Calculated properties

We ran HSE06-D3(BJ)//r2SCAN+rVV10 on the etch step (*N)SiF3 + HF(g) → *NH + SiF4(g) (HF breaking the last Si-N back bond; once the site has reacted with 2 HF; the site also has a dative bond) on β-Si3N4(0001) surface with 6.0 NH2 and 6.0 NH groups per nm² (cell area 1.50 nm²) (remark: r2SCAN+rVV10 missed its lab check on barriers; a higher saddle may lie on the way; other bonds change too; the by-product is still bonded; the reference surface relaxed to a lower form; the saddle covers only a later part of the step; the saddle covers only part of the step) and found that its reverse activation energy from the adsorbed products is 1.54 eV. We ran RPBE//r2SCAN+rVV10 on the etch step (*O)SiF3 + HF(g) + NH3(g) → *OH + NH3(g) + SiF4(g) (HF breaking the last Si-O back bond, with NH3 as the proton's relay; once the site has reacted with 2 HF) on fluorine-covered α-cristobalite SiO2(101) at 4.9 F atoms/nm² (in-plane cell area of 1.63 nm²) (remark: r2SCAN+rVV10 missed its lab check on barriers; a barrierless path may exist; a higher saddle may lie on the way; the saddle covers only a later part of the step; the saddle covers only part of the step) and found that its reverse activation energy relative to the adsorbed products is 0.37 eV. We ran RPBE//r2SCAN+rVV10 on the etch step (*Si)3Si(OH) + HCl(g) → (*Si)2SiCl(OH) + *SiH (HCl breaking the Si-Si back bond) on OH-functionalized silicon (111) with a single Si-OH bond at each outermost atom (in-plane cell area of 1.15 nm²) (remark: r2SCAN+rVV10 missed its lab check on barriers; a higher saddle may lie on the way; a lower path may exist; the saddle covers only a later part of the step; the saddle covers only part of the step) and found that its reverse activation energy is 0.95 eV. When the oxygen vacancy near the interface of nitridation-treated SiO2 on the polar surfaces of 4H-SiC (0.6 Å into the amorphous SiO2 from interface 2, the C face, (000-1), of 4H-SiC against nitrided SiO2, total charge 0, reaction: Si-C + H2 → Si-H + H-C) is calculated with HISS (remark: one path at one site in one model; not checked against measurements), the reverse activation energy is 2.79 eV. We ran ωB97M-V//r2SCAN+rVV10 on the reaction Si-H* + SiH2(NEt2)2 → Si-SiH2(NEt2)* + HNEt2 (ligand exchange on a hydrogen-ended surface) on Si0.5Ge0.5(100)-(2×1), with one H on each dimer atom (1.22 nm² cell) (remark: not checked against measurements; a higher saddle may lie on the way; a lower path may exist; one random arrangement of the alloy; the by-product is still bonded; the saddle covers only part of the step) and found that its reverse activation energy from the adsorbed products is 0.36 eV. When the etch step (*NH)2(*O)Si(OH) + HF(g) → (*NH)2SiF(OH) + *OH (HF breaking the Si-O back bond) on amorphous Si2N2O with NH2, OH and NH surface densities of 1.7, 3.4 and 3.4 nm⁻², respectively (cleavage of the 1.66 Å bond of the Si initially coordinated by O at 1.62 and 1.66 Å and N at 1.70 and 1.73 Å, cell area 1.18 nm²) is calculated with HSE06-D3(BJ)//r2SCAN+rVV10 (remark: r2SCAN+rVV10 missed its lab check on barriers; a higher saddle may lie on the way; its edge-sharing tetrahedra may be unusually reactive; one patch of a glass that a learned potential made; one site of one small amorphous model; the product has a lower form; the surface is metastable, as it has a lower form), the reverse activation energy is 1.47 eV. When a Si dangling bond (backed by two Si and one Ge, a model of the Pb1 centre) near the interface of SiO2 on strained Si0.5Ge0.5(001), lattice-matched in-plane to Si (1.0 Å into the Si0.5Ge0.5 from interface 1, total charge 0, reaction: Si-H → H in one of that atom's back bonds) is calculated with HISS (remark: one path at one site in one model; the end is hardly a minimum; the same calculation in HSE06 missed its lab check), the reverse activation energy is 0.08 eV and the reaction energy (negative = exothermic) is 2.01 eV. When the etch step *Ga + *NH2 + HF(g) → *Ga-F + NH3(g) (HF turning NH2 into NH3; once the site has reacted with 1 HF) on (10-10) face of GaN with one F adsorbed on each topmost Ga site and one H on each topmost N site (in-plane cell area of 0.99 nm²) is calculated with HSE06-D3(BJ)//r2SCAN+rVV10 (remark: not checked against measurements; a higher saddle may lie on the way; the saddle covers only a later part of the step; the saddle covers only part of the step), the reverse activation energy relative to the adsorbed products is 1.15 eV. When the ligand transfer O* + COCl2 → O-COCl* + Cl*, which hands Cl to a top Al atom (originally bonded to 3 O) on bare (0001) surface of α-Al2O3 (cell area 1.37 nm²) is calculated with rev-vdW-DF2//r2SCAN+rVV10 (remark: not checked against measurements; includes a rearrangement of the surface; the barrier may be largely the molecule's release from another site), the reverse activation energy is 2.09 eV. When the reaction Hf(NMe2)4 → Hf(NMe2)3* + NMe2* (dissociative adsorption) on bare a-HfO2 (simulation cell of area 1.19 nm²) is calculated with rev-vdW-DF2//r2SCAN+rVV10 (remark: r2SCAN+rVV10 missed its lab check on barriers; a higher saddle may lie on the way; one patch of a glass that a learned potential made; the saddle covers only a later part of the step; the saddle covers only part of the step; the saddle may be that of another motion), the reverse activation energy is 0.08 eV. When an As dangling bond (backed by two Ga and one As) near the interface of Al2O3 on As-terminated GaAs(001) (1.6 Å into the GaAs from interface 2, the lower As-terminated (001) face of GaAs against Al2O3, total charge 0, reaction: As-H + H2O → As-OH + H2) is calculated with RPBE (remark: one path at one site in one model; a route with other bond changes is lower; an end point may not be fully relaxed; more than one step, with one saddle converged; a lower spin state wasn't relaxed; not checked against measurements), the reverse activation energy is 2.06 eV.